Computed values

Formula  Symmetry  Method  Result
Mn2Fe2O5F3  Amm2  r2SCAN+U  crystal density 4.69 g/cm3; decomposition energy ΔE_d (compound minus competing phases) 58 meV/atom
RhRuMnAs  P4/nmm, no. 129  DFT (r2SCAN)  crystal density 10.01 g/cm3; cohesive energy (E_coh) 4.77 eV per atom; electronic density of states at the Fermi level N(E_F) 0.288 per eV per atom
AuCuI₂  Ibam, no. 72  r2SCAN+rVV10  crystal density 7.02 g/cm3; decomposition energy ΔE_d (compound minus competing phases) 60 meV/atom; cohesive energy (E_coh) 2.79 eV per atom
Ho₄B₂O₉  P1, no. 1  DFT-PBE  crystal density 7.18 g/cm3; decomposition energy ΔE_d (compound minus competing phases) 34 meV/atom